First-principles data

[r2SCAN] GeO6Si2 (C2/c, #15): bulk modulus = 25 GPa
[r2SCAN+rVV10] Ba4Se3 (R-3m, #166): bulk modulus = 28 GPa